Computed values

With Boltzmann equation in the hybrid HSE06, we obtain for GaCd2CuTe4 in #121 a HSE06 BTE fraction of phonon thermal conductivity arising from intermode tunneling at 300 K of 2.22 %, a ratio of κ_L along the most conductive direction to that along the least conductive at 300 K (Boltzmann transport, HSE06) of 1.02, a HSE06-BTE phonon thermal conductivity at 300 K, minimised over all directions of 4.19 W/(m K), a mean ratio of phonon linewidth to phonon frequency at 300 K from the Boltzmann equation with HSE06 force constants of 1.67 % and an orientation-averaged phonon thermal conductivity at 300 K calculated with the HSE06 hybrid functional of 4.2 W/(m K). With r²SCANh, we obtain for Ga2BAs3O12 in P63/m an ε_inf of 2.99, a frequency of the lowest Γ-point optical mode of 77 cm⁻¹ and a frequency of the highest optical mode at the Γ point (LO–TO splitting included) of 1448 cm⁻¹. With r²SCAN+U, we obtain for Ca3Na5Sb2O10 in #1 a bulk modulus B_0 of 80 GPa. With r²SCAN+rVV10, we obtain for Hf2K2S5 in #15 a shear modulus of elasticity of 19 GPa and an E of 49 GPa. Calculations on CaLaFeWO6 in P1 with r²SCAN+U yield a volume of 12.5 Å^3/atom. With r²SCAN, Reuss's bound at 300 K, we obtain for AlNi4La2Si3 in #115 a bulk modulus (Reuss bound) at 300 K calculated with r²SCAN of 119.2 GPa. With r²SCAN+U, we obtain for SrV2(AsO4)2F2 in P1 a highest magnetic moment on any atom of 1.53 Bohr magnetons, a magnetization of 0.00 T and a magnetic energy difference ΔE = E_other − E_FM (lowest-energy other order) of -1 meV per magnetic atom. With HSE06+D3, we obtain for La2SeS2 in #164 a theoretical VBM–CBM gap of 2.95 eV. With the Boltzmann equation for a metal (on r²SCAN's electron-phonon coupling, with PBEsol's spin-orbit correction), we obtain for C49 HfSi2 an electron mean free path λ at 300 K (r2SCAN, with any SOC correction) of 13.4 nm, a phonon-limited electrical resistivity at 300 K (r2SCAN, including any spin-orbit correction) of 18.20 micro-ohm cm, a r2SCAN resistivity of a square wire of width 8 nm at 300 K, including any spin-orbit correction of 30.9 micro-ohm cm, an electron Drude lifetime τ_D at T = 300 K from r2SCAN, with spin–orbit correction if any of 18.1 fs, a ratio of worst-direction to best-direction resistivity in r2SCAN, after any SOC correction of 3.18 and a ρ_ph(300 K) along the best-conducting direction (r2SCAN, SOC-corrected where applicable) of 12.85 micro-ohm cm. Calculations on Th2IrAu in R-3m with Eliashberg theory (on r²SCAN's linear response, with PBEsol's spin-orbit correction) yield a λ × mean-squared phonon energy from r2SCAN (SOC correction included, if any) of 40 meV² and a r2SCAN logarithmically averaged phonon energy ħω_log, with the spin-orbit coupling correction if any of 6.0 meV. Calculations on Ir3Sc4 in #166 with r²SCAN+D4, from the optical spectrum yield a plasma frequency of the conduction electrons of 3.70 eV. Calculations on NiBiIO6 in #163 with DFT (r2SCAN) yield a heat of formation of -0.85 eV per atom.